First-principles data

* trigonal chromium nitride (Cr₆N) (P-31m, trigonal), on the lattice of Cr6O: DFT-PBEsol average DOS within approximately ±0.2 eV of the Fermi level 1.131 states/eV per atom
* orthorhombic ZrSi₂CGe₂ (Imm2, orthorhombic), +1.5% biaxial strain in the (100) plane: DFT-r2SCAN average DOS within approximately ±0.2 eV of the Fermi level 0.277 states/eV per atom, direction-averaged in-plane stress σip (positive for tension) 3.075 GPa
* hexagonal Ti₃Pt intermetallic (P6₃/mmc, hexagonal): DFT-r2SCAN average DOS within approximately ±0.2 eV of the Fermi level 1.124 states/eV per atom
* trigonal magnesium lanthanum nickel antimonide (MgLaNi₂Sb₂) (P-3m1, trigonal), on the lattice of MgLaNi2As2: TM average DOS within approximately ±0.2 eV of the Fermi level 0.445 states/eV per atom
* TiW2NbC4 (Pmm2): HISS average DOS within approximately ±0.2 eV of the Fermi level 0.293 states/eV per atom
* orthorhombic vanadium(II) sulfide (Pnma, orthorhombic), -1% biaxial strain in the (001) plane: DFT-PBEsol average DOS within approximately ±0.2 eV of the Fermi level 0.899 states/eV per atom, strain energy Es 2.359 meV per atom, direction-averaged in-plane stress σip (positive for tension) -2.914 GPa
* tetragonal vanadium sulfide (V₃S₂) (I4/mmm, tetragonal): DFT-r2SCAN average DOS within approximately ±0.2 eV of the Fermi level 0.666 states/eV per atom
* orthorhombic Ti₃Mo intermetallic (Cmmm, orthorhombic): DFT-PBEsol average DOS within approximately ±0.2 eV of the Fermi level 1.446 states/eV per atom
* Mo2C (P-3m1), on the lattice of Ta2C: LAK average DOS within approximately ±0.2 eV of the Fermi level 0.616 states/eV per atom, Fermi velocity averaged over the Fermi surface 5.320 10⁵ m/s
* cubic BaNbO₃, at 15 GPa: rMS-RPBEl average DOS within approximately ±0.2 eV of the Fermi level 0.226 states/eV per atom
* tetragonal copper zirconium arsenide (CuZr₂As₃) (P-4m2, tetragonal): N12 average DOS within approximately ±0.2 eV of the Fermi level 0.381 states/eV per atom, shear modulus (VRH average) 56.08 GPa, Young's modulus (Voigt–Reuss–Hill average) 146.4 GPa, second-order elastic constant C11 196.5 GPa, second-order elastic constant C12 92.71 GPa, second-order elastic constant C13 87.70 GPa
* tetragonal MgCu₂Sn intermetallic (P4/mmm, tetragonal): DFT-PBEsol average DOS within approximately ±0.2 eV of the Fermi level 0.298 states/eV per atom, shear modulus (VRH average) 29.70 GPa, Young's modulus (Voigt–Reuss–Hill average) 80.31 GPa, second-order elastic constant C11 147.9 GPa, second-order elastic constant C12 40.42 GPa, second-order elastic constant C13 80.00 GPa
* tetragonal scandium sulfide (Sc₂S) (P4/nmm, tetragonal): DFT-HSE06 average DOS within approximately ±0.2 eV of the Fermi level 0.548 states/eV per atom
* tetragonal WPt₂ intermetallic (I4/mmm, tetragonal): DFT-r2SCAN (remark: doubtful: the average over energy may be far from the value at the Fermi level itself, and can even change the other way) average DOS within approximately ±0.2 eV of the Fermi level 0.495 states/eV per atom
* CoRuAu2 (I-4m2), on the lattice of RuRhAu2: r2SCAN+SOC average DOS within approximately ±0.2 eV of the Fermi level 0.677 states/eV per atom, maximum local spin moment 2.177 μB, largest orbital moment magnitude on any atom 0.070 μB
* orthorhombic GeSn₅C₂ (Pmm2, orthorhombic): DFT-HSE06 average DOS within approximately ±0.2 eV of the Fermi level 0.202 states/eV per atom